First-principles data

Compound & Space group & Method & Remark & Highest optical phonon frequency at Γ [cm-1] \\
\hline
LiCd$_2$GaO$_4$ (lithium cadmium gallium oxide) & I-42m & HSE06 & without LO-TO splitting & 641 \\